{"compound": "the gas-phase dissociative electron attachment e⁻ + tBuOH → CH3C(CH2)(CH3)OH⁻ + H", "system": "parent molecule: tert-butanol", "method": "B2GP-PLYP-D3(BJ)//ωB97X-D3(BJ)", "remark": "not checked against measurements", "thermodynamic threshold (T = 0 K) [eV]": 3.70}
{"compound": "the gas-phase ion-pair formation e⁻ + nPrSH → C2H5⁺ + CH2SH⁻ + e⁻", "system": "parent molecule: 1-propanethiol", "method": "B2GP-PLYP-D3(BJ)//ωB97X-D3(BJ)", "remark": "not checked against measurements", "thermodynamic threshold (T = 0 K) [eV]": 11.02}
{"compound": "the gas-phase dissociative ionization e⁻ + dmbd → CH3CCH2⁺ + CH3CCH2 + 2 e⁻", "system": "parent molecule: 2,3-dimethyl-1,3-butadiene", "method": "B2GP-PLYP-D3(BJ)//ωB97X-D3(BJ)", "remark": "this method's mean absolute error is over its lab check's limit", "thermodynamic threshold (T = 0 K) [eV]": 12.06}
{"compound": "gas-phase dissociative ionization e⁻ + HfCl(OMe) → HfCl + OCH3⁺ (rearranged) + 2 e⁻", "method": "CCSD(T)//ωB97X-D3(BJ)", "remark": "not checked against measurements; the spin-orbit correction may lower a closed shell slightly too much", "thermodynamic threshold (T = 0 K) [eV]": 12.59}
{"compound": "gas-phase DI channel e⁻ + MoClBr → 2e⁻ + MoBr⁺ + Cl", "method": "CCSD(T)//ωB97X-D3(BJ)", "remark": "not checked against measurements", "thermodynamic threshold (T = 0 K) [eV]": 11.98}
{"compound": "the gas-phase dissociative ionization e⁻ + MoCpCl → MoCl + Cp⁺ + 2 e⁻", "method": "CCSD(T)//ωB97X-D3(BJ)", "remark": "not checked against measurements; a large triples correction", "thermodynamic threshold (T = 0 K) [eV]": 12.43}
{"compound": "gas-phase DI channel e⁻ + SnH₂(PH₃) → 2e⁻ + SnH(PH₃)⁺ + H", "method": "r2SCAN-D4//ωB97X-D3(BJ)", "remark": "not checked against measurements", "thermodynamic threshold (T = 0 K) [eV]": 9.16}
{"compound": "gas-phase reaction e + TaFCl → TaF + Cl⁺ + 2e", "method": "ωB97M-V//ωB97X-D3(BJ)", "remark": "not checked against measurements; a ground state's spin is unsure", "thermodynamic threshold (T = 0 K) [eV]": 17.80}
{"compound": "gas-phase dissociative ionization e⁻ + AlF3(SMe2) → AlF3⁺ + Me2S + 2 e⁻", "method": "r2SCAN-D4//ωB97X-D3(BJ)", "remark": "not checked against measurements", "thermodynamic threshold (T = 0 K) [eV]": 15.12}
{"compound": "formation of the SiCl₂I⁺/I⁻ ion pair in electron collisions with free SiCl₂I₂ molecules", "method": "ωB97M-V//ωB97X-D3(BJ)", "remark": "not checked against measurements", "thermodynamic threshold (T = 0 K) [eV]": 7.58}
{"compound": "gas-phase DI channel e⁻ + AsHI → 2e⁻ + AsI⁺ + H", "method": "PBE0-D3(BJ)//ωB97X-D3(BJ)", "remark": "not checked against measurements", "thermodynamic threshold (T = 0 K) [eV]": 11.14}
{"compound": "gas-phase dissociative electron attachment e⁻ + La(vinyl)Cl2 → LaCl2⁻ + C2H3", "method": "B2GP-PLYP-D3(BJ)//ωB97X-D3(BJ)", "remark": "not checked against measurements", "thermodynamic threshold (T = 0 K) [eV]": 2.14}
{"compound": "the gas-phase dissociative ionization e⁻ + SnHF → SnF + H⁺ + 2 e⁻", "method": "ωB97M-V//ωB97X-D3(BJ)", "remark": "not checked against measurements", "thermodynamic threshold (T = 0 K) [eV]": 16.00}
{"compound": "the gas-phase ion-pair formation e⁻ + WOI → WO⁺ + I⁻ + e⁻", "method": "ωB97M-V//ωB97X-D3(BJ)", "remark": "not checked against measurements", "thermodynamic threshold (T = 0 K) [eV]": 8.08}
{"compound": "gas-phase dissociative attachment (e + Al(CF₃) → CF₃ + Al⁻)", "method": "PBE0-D3(BJ)//ωB97X-D3(BJ)", "remark": "not checked against measurements", "thermodynamic threshold (T = 0 K) [eV]": 2.35}
{"compound": "gas-phase DI channel e⁻ + Al(SiCl₃)Cl₂ → 2e⁻ + Al(SiCl₃)Cl⁺ + Cl", "method": "ωB97M-V//ωB97X-D3(BJ)", "remark": "not checked against measurements", "thermodynamic threshold (T = 0 K) [eV]": 12.05}